## TlBrCl (space group Fmm2, No. 42)
G0W0 with spin-orbit coupling results
calculated band gap: 3.77 eV